{"compound": "MnCoTiSi2", "space_group": "I-4m2", "method": "DFT-PBEsol", "volumetric mass density [g/cc]": 5.601, "mean nearest-neighbour distance [Å]": 2.364, "unit-cell edge length a [Å]": 3.592, "c-axis lattice parameter [Å]": 10.02, "average Ti-site bond length (16 nearest neighbors) [Å]": 2.931}
{"compound": "Cu₄SSc₄Se₇", "space_group": "No. 44", "method": "DFT (r2SCAN)", "volumetric mass density [g/cc]": 4.441, "mean nearest-neighbour distance [Å]": 2.432, "unit-cell edge length a [Å]": 8.240, "lattice parameter b [Å]": 8.263, "c-axis lattice parameter [Å]": 11.19, "average Sc-site bond length (4 nearest neighbors) [Å]": 2.561}
{"compound": "B1 AsY", "method": "DFT (r2SCAN)", "volumetric mass density [g/cc]": 5.504, "mean nearest-neighbour distance [Å]": 2.913, "unit-cell edge length a [Å]": 5.826, "average As-site bond length (6 nearest neighbors) [Å]": 2.913, "expt.": "density = 5.59 g/cm³ (298 K), a = 5.786 Å (NaCl type)"}
{"compound": "C10H6P4O4", "space_group": "Fmmm", "method": "r2SCAN+D3(BJ)", "volumetric mass density [g/cc]": 1.595, "mean nearest-neighbour distance [Å]": 1.252, "unit-cell edge length a [Å]": 6.446, "lattice parameter b [Å]": 11.19, "c-axis lattice parameter [Å]": 18.13, "average distance from the P site to the atoms in its nearest-neighbour shell [Å]": 1.728}
{"compound": "BrCuH₃N", "space_group": "No. 4", "method": "DFT-PBEsol", "volumetric mass density [g/cc]": 3.572, "mean nearest-neighbour distance [Å]": 1.408, "unit-cell edge length a [Å]": 3.903, "lattice parameter b [Å]": 5.614, "c-axis lattice parameter [Å]": 6.880, "β angle of the conventional unit cell [degrees]": 98.18}
{"compound": "BeSiAs2", "space_group": "Amm2", "method": "DFT (r2SCAN)", "volumetric mass density [g/cc]": 4.077, "mean nearest-neighbour distance [Å]": 2.276, "unit-cell edge length a [Å]": 7.564, "lattice parameter b [Å]": 7.558, "c-axis lattice parameter [Å]": 10.65, "average As-site bond length (4 nearest neighbors) [Å]": 2.320}
{"compound": "Co6InSb", "space_group": "P4/mmm", "method": "DFT (r2SCAN)", "volumetric mass density [g/cc]": 9.153, "mean nearest-neighbour distance [Å]": 2.652, "average Co-site bond length (12 nearest neighbors) [Å]": 2.665}
{"compound": "Hf₂IrRu", "space_group": "No. 225", "method": "DFT (r2SCAN)", "volumetric mass density [g/cc]": 15.80, "mean nearest-neighbour distance [Å]": 2.810, "unit-cell edge length a [Å]": 6.490, "average Hf-site bond length (8 nearest neighbors) [Å]": 2.810}
{"compound": "WN", "space_group": "C2/m", "method": "DFT-PBEsol", "volumetric mass density [g/cc]": 15.31, "mean nearest-neighbour distance [Å]": 2.069, "unit-cell edge length a [Å]": 4.087, "lattice parameter b [Å]": 3.930, "c-axis lattice parameter [Å]": 5.457, "β angle of the conventional unit cell [degrees]": 101.6, "expt.": "WN (phase not stated): density = 15940 kg/m³"}
{"compound": "Al₂Mn₃PdZr₂", "space_group": "No. 156", "method": "DFT (r2SCAN)", "volumetric mass density [g/cc]": 6.072, "mean nearest-neighbour distance [Å]": 2.639, "unit-cell edge length a [Å]": 4.332, "c-axis lattice parameter [Å]": 8.545, "average Mn-site bond length (11 nearest neighbors) [Å]": 2.797}
{"compound": "L12 InPt₃", "system": "[110] axis strained uniaxially by -1.6%", "method": "DFT (r2SCAN)", "volumetric mass density [g/cc]": 18.00, "mean nearest-neighbour distance [Å]": 2.796, "smallest first-neighbour distance of platinum [Å]": 2.796, "distance from Pt to its farthest first-shell neighbor [Å]": 2.851, "average lateral strain [%]": 0.556, "expt.": "unstrained InPt3 (yixunite, Pm-3m): density = 18.33 g/cm³ (given as specific gravity)"}
{"compound": "Fe2Pt2Pd5", "space_group": "C2/m", "system": "spins alternating (010) planes", "method": "DFT-PBEsol", "volumetric mass density [g/cc]": 13.52, "mean nearest-neighbour distance [Å]": 2.661}
{"compound": "Ga₃MgRh₄", "space_group": "No. 65", "method": "DFT (r2SCAN)", "volumetric mass density [g/cc]": 9.755, "mean nearest-neighbour distance [Å]": 2.595, "unit-cell edge length a [Å]": 6.040, "lattice parameter b [Å]": 12.06, "c-axis lattice parameter [Å]": 3.014, "average Ga-site bond length (8 nearest neighbors) [Å]": 2.594}
{"compound": "AgCuGa₂O₄", "space_group": "No. 187", "method": "DFT (r2SCAN)", "volumetric mass density [g/cc]": 6.767, "mean nearest-neighbour distance [Å]": 1.955, "unit-cell edge length a [Å]": 2.982, "c-axis lattice parameter [Å]": 11.94, "average Ga-site bond length (6 nearest neighbors) [Å]": 1.995}
{"compound": "HfSTe", "space_group": "No. 10", "method": "r2SCAN+rVV10", "volumetric mass density [g/cc]": 7.007, "mean nearest-neighbour distance [Å]": 2.650, "unit-cell edge length a [Å]": 6.524, "lattice parameter b [Å]": 3.769, "c-axis lattice parameter [Å]": 6.561, "β angle of the conventional unit cell [degrees]": 96.52}
{"compound": "FeGa₃Rh₂", "space_group": "No. 123", "method": "DFT (r2SCAN)", "volumetric mass density [g/cc]": 10.13, "mean nearest-neighbour distance [Å]": 2.528, "unit-cell edge length a [Å]": 2.955, "c-axis lattice parameter [Å]": 8.832, "average distance from the Ga site to the atoms in its nearest-neighbour shell [Å]": 2.681}
{"compound": "Au₆CdInSc₈", "space_group": "No. 12", "method": "DFT (r2SCAN)", "volumetric mass density [g/cc]": 9.152, "mean nearest-neighbour distance [Å]": 2.882, "unit-cell edge length a [Å]": 16.09, "lattice parameter b [Å]": 4.831, "c-axis lattice parameter [Å]": 8.384, "β angle of the conventional unit cell [degrees]": 99.91}
{"compound": "TaMoCN", "space_group": "P3m1", "method": "DFT (r2SCAN)", "volumetric mass density [g/cc]": 11.70, "mean nearest-neighbour distance [Å]": 2.202, "unit-cell edge length a [Å]": 2.944, "c-axis lattice parameter [Å]": 11.45, "average Ta-site bond length (6 nearest neighbors) [Å]": 2.250}
{"compound": "Fe₈MgV₃", "space_group": "No. 160", "method": "DFT (r2SCAN)", "remark": "doubtful", "volumetric mass density [g/cc]": 6.680, "mean nearest-neighbour distance [Å]": 2.514, "unit-cell edge length a [Å]": 4.781, "c-axis lattice parameter [Å]": 23.50, "average V-site bond length (16 nearest neighbors) [Å]": 2.834}
{"compound": "AgCd₂GaO₄", "space_group": "No. 39", "method": "DFT (r2SCAN)", "volumetric mass density [g/cc]": 6.444, "mean nearest-neighbour distance [Å]": 1.994, "unit-cell edge length a [Å]": 6.895, "lattice parameter b [Å]": 6.854, "c-axis lattice parameter [Å]": 10.17}
{"compound": "CoHf₈", "space_group": "No. 139", "method": "DFT (r2SCAN)", "volumetric mass density [g/cc]": 13.42, "mean nearest-neighbour distance [Å]": 2.887, "unit-cell edge length a [Å]": 10.65, "c-axis lattice parameter [Å]": 3.245, "average Hf-site bond length (14 nearest neighbors) [Å]": 3.201}
{"compound": "CdPSSc", "space_group": "No. 160", "method": "hybrid DFT (HSE06)", "volumetric mass density [g/cc]": 3.557, "mean nearest-neighbour distance [Å]": 2.505, "unit-cell edge length a [Å]": 4.178, "c-axis lattice parameter [Å]": 20.42, "average Sc-site bond length (4 nearest neighbors) [Å]": 2.528}
{"compound": "Cu₇O₁₂Sc", "space_group": "No. 204", "system": "+1.5% biaxial strain parallel to (110)", "method": "DFT (r2SCAN)", "volumetric mass density [g/cc]": 6.002, "mean nearest-neighbour distance [Å]": 1.911, "smallest first-neighbour distance of oxygen [Å]": 1.851, "distance from O to its farthest first-shell neighbor [Å]": 1.961, "strain along the (110) plane normal [%]": -1.476}
{"compound": "C₂SSnTa₄", "space_group": "No. 187", "method": "DFT (r2SCAN)", "volumetric mass density [g/cc]": 12.67, "mean nearest-neighbour distance [Å]": 2.342, "unit-cell edge length a [Å]": 3.291, "c-axis lattice parameter [Å]": 12.56, "average S-site bond length (6 nearest neighbors) [Å]": 2.607}
{"compound": "AuCd₂Pd₅", "space_group": "No. 139", "method": "DFT (r2SCAN)", "volumetric mass density [g/cc]": 12.13, "mean nearest-neighbour distance [Å]": 2.800, "unit-cell edge length a [Å]": 5.937, "average Au-site bond length (12 nearest neighbors) [Å]": 2.856}
{"compound": "MoSe₄W", "space_group": "No. 6", "method": "HSE06+D3", "volumetric mass density [g/cc]": 8.140, "mean nearest-neighbour distance [Å]": 2.509, "unit-cell edge length a [Å]": 6.538, "lattice parameter b [Å]": 13.13, "c-axis lattice parameter [Å]": 6.537, "β angle of the conventional unit cell [degrees]": 120.0}
{"compound": "I₅RbZn₂", "space_group": "No. 5", "method": "hybrid DFT (HSE06)", "volumetric mass density [g/cc]": 3.984, "mean nearest-neighbour distance [Å]": 2.752, "unit-cell edge length a [Å]": 13.07, "lattice parameter b [Å]": 6.284, "c-axis lattice parameter [Å]": 8.672, "β angle of the conventional unit cell [degrees]": 95.34}
{"compound": "CdMgSe₂", "space_group": "No. 160", "method": "DFT-PBEsol", "volumetric mass density [g/cc]": 4.498, "mean nearest-neighbour distance [Å]": 2.593, "unit-cell edge length a [Å]": 4.257, "c-axis lattice parameter [Å]": 41.58, "average Mg-site bond length (4 nearest neighbors) [Å]": 2.581}
{"compound": "Cu2MnI4", "space_group": "Fmm2", "method": "DFT (r2SCAN)", "volumetric mass density [g/cc]": 5.083, "mean nearest-neighbour distance [Å]": 2.631, "unit-cell edge length a [Å]": 8.607, "lattice parameter b [Å]": 8.615, "c-axis lattice parameter [Å]": 12.15, "average Mn-site bond length (4 nearest neighbors) [Å]": 2.711}
{"compound": "Ag₃FO₄S", "space_group": "No. 215", "system": "-3.6% biaxial strain parallel to (001)", "method": "hybrid DFT (HSE06)", "volumetric mass density [g/cc]": 5.749, "mean nearest-neighbour distance [Å]": 1.895, "smallest first-neighbour distance of fluorine [Å]": 2.432, "distance from F to its farthest first-shell neighbor [Å]": 2.889, "strain along the (001) plane normal [%]": 6.129}
{"compound": "S₇TeVW₃", "space_group": "No. 156", "system": "(101̄0)-layered antiferromagnetic order", "method": "rev-vdW-DF2", "volumetric mass density [g/cc]": 7.090, "mean nearest-neighbour distance [Å]": 2.426}
{"compound": "AsIn₄PSb₂", "space_group": "No. 25", "method": "DFT (r2SCAN)", "volumetric mass density [g/cc]": 5.419, "mean nearest-neighbour distance [Å]": 2.699}